Computed values

1. SrMg2PtGa (I4mm), (100) surface, 8.7 Å film: SevenNet-0 (machine-learned potential) E_surf 0.6 J/m^2